GGA-PBE gives SiGe (Cm) (+0.8% biaxial strain in the (001) plane) a unit-cell edge length a of 20.57 Å, a b-axis length of 4.003 Å, a c-axis lattice parameter of 6.923 Å, a theoretical density of 3.737 g/cm^3, a mean distance to the closest neighbouring atom of 2.418 Å and a minimum first-shell coordination distance d_min of Si of 2.380 Å.
GGA-PBEsol gives ZrTa7C8 (No. 139) a unit-cell edge length a of 4.472 Å, a c-axis lattice parameter of 17.84 Å, a theoretical density of 13.53 g/cm^3, a mean distance to the closest neighbouring atom of 2.217 Å, a minimum first-shell coordination distance d_min of Ta of 2.200 Å and a longest center-to-vertex distance in the Ta coordination polyhedron of 2.243 Å.
GGA-PBE gives wurtzite aluminum nitride (under uniaxial strain of -1% in the [11-20] direction) a unit-cell edge length a of 3.128 Å, a c-axis lattice parameter of 5.026 Å, a theoretical density of 3.218 g/cm^3, a mean distance to the closest neighbouring atom of 1.896 Å, a minimum first-shell coordination distance d_min of Al of 1.896 Å and a longest center-to-vertex distance in the Al coordination polyhedron of 1.913 Å. Experiment gives unstrained AlN (hexagonal, P63mc) a density of 3.26 g/cm³ (theoretical). Experiment gives unstrained AlN (wurtzite, P63mc) a = 3.112, c = 4.981 Å.
GGA-PBEsol gives CsScCl4 (No. 137) (+1% equibiaxial strain in (001)) a unit-cell edge length a of 7.211 Å, a c-axis lattice parameter of 8.757 Å, a theoretical density of 2.332 g/cm^3, a mean distance to the closest neighbouring atom of 2.524 Å, a minimum first-shell coordination distance d_min of Cl of 2.323 Å and a longest center-to-vertex distance in the Cl coordination polyhedron of 2.323 Å.
GGA-PBE gives GeSi2N4 (Imma) (-0.8% biaxial strain in the (001) plane) a unit-cell edge length a of 5.578 Å, a b-axis length of 5.598 Å, a c-axis lattice parameter of 8.014 Å, a theoretical density of 4.906 g/cm^3, a mean distance to the closest neighbouring atom of 1.833 Å and a minimum first-shell coordination distance d_min of Si of 1.782 Å.
GGA-PBEsol predicts that ordered W0.5Mo0.5 (No. 74) (under uniaxial strain of +2.4% in the [010] direction) has a unit-cell edge length a of 3.130 Å, a b-axis length of 4.554 Å, a c-axis lattice parameter of 8.805 Å, a theoretical density of 14.81 g/cm^3, a mean distance to the closest neighbouring atom of 2.700 Å and a minimum first-shell coordination distance d_min of W of 2.700 Å.
GGA-PBE gives HfZr3O8 (Amm2) a unit-cell edge length a of 3.610 Å, a b-axis length of 7.218 Å, a c-axis lattice parameter of 10.51 Å, a theoretical density of 7.033 g/cm^3, a mean distance to the closest neighbouring atom of 2.073 Å and a minimum first-shell coordination distance d_min of Zr of 2.071 Å.
GGA-PBEsol predicts that PZT 50/50 (No. 25) has a unit-cell edge length a of 4.012 Å, a b-axis length of 7.941 Å, a c-axis lattice parameter of 4.264 Å, a theoretical density of 7.940 g/cm^3, a mean distance to the closest neighbouring atom of 2.036 Å and a minimum first-shell coordination distance d_min of Zr of 1.969 Å.
r²SCAN predicts that ordered Sn0.5Ge0.5Te (No. 166) has a unit-cell edge length a of 4.358 Å, a c-axis lattice parameter of 21.43 Å, a theoretical density of 6.309 g/cm^3, a mean distance to the closest neighbouring atom of 3.052 Å, a minimum first-shell coordination distance d_min of Ge of 3.016 Å and a longest center-to-vertex distance in the Ge coordination polyhedron of 3.016 Å.
PBE+D3(BJ) predicts that WSTe (No. 8) (under uniaxial strain of -2.4% in the [100] direction) has a unit-cell edge length a of 13.24 Å, a b-axis length of 3.342 Å, a c-axis lattice parameter of 10.22 Å, a theoretical density of 9.035 g/cm^3, a mean distance to the closest neighbouring atom of 2.500 Å and a minimum first-shell coordination distance d_min of S of 2.390 Å.
PBE+U gives Ba3Co2MoO9 (No. 194) a unit-cell edge length a of 5.664 Å and a c-axis lattice parameter of 13.95 Å.
r²SCAN predicts that ScBa2NbO6 (P4/mmm) (+1.6% biaxial strain in the (001) plane) has a unit-cell edge length a of 4.182 Å, a c-axis lattice parameter of 8.227 Å, a theoretical density of 5.869 g/cm^3, a mean distance to the closest neighbouring atom of 2.188 Å, a minimum first-shell coordination distance d_min of Sc of 2.091 Å and a longest center-to-vertex distance in the Sc coordination polyhedron of 2.187 Å.
PBE+D3(BJ) gives NaLiNbO2 (No. 156) a unit-cell edge length a of 2.904 Å, a c-axis lattice parameter of 8.386 Å, a theoretical density of 4.198 g/cm^3 and a mean distance to the closest neighbouring atom of 2.102 Å.
PBE+D3(BJ) gives antimony selenide (No. 62) (under uniaxial strain of -0.5% in the [001] direction) a unit-cell edge length a of 11.70 Å, a b-axis length of 3.995 Å, a c-axis lattice parameter of 11.26 Å, a theoretical density of 6.067 g/cm^3, a mean distance to the closest neighbouring atom of 2.693 Å and a minimum first-shell coordination distance d_min of Se of 2.643 Å. As measured, Sb2Se3 (Pnma) has a = 11.68 Å (300 K, on the paper's own axes). As measured, unstrained Sb2Se3 (orthorhombic, Pnma) has a density of 5.81 g/cm³.
GGA-PBEsol gives In2Ga2PAs2Sb (No. 25) (under uniaxial strain of -0.8% in the [001] direction) a unit-cell edge length a of 4.200 Å, a b-axis length of 8.416 Å, a c-axis lattice parameter of 5.891 Å, a theoretical density of 5.357 g/cm^3, a mean distance to the closest neighbouring atom of 2.502 Å and a minimum first-shell coordination distance d_min of As of 2.490 Å.
r²SCAN gives LaScAl2O6 (No. 44) a unit-cell edge length a of 5.300 Å, a b-axis length of 7.414 Å, a c-axis lattice parameter of 5.226 Å, a theoretical density of 5.399 g/cm^3, a mean distance to the closest neighbouring atom of 1.961 Å and a minimum first-shell coordination distance d_min of Al of 1.872 Å.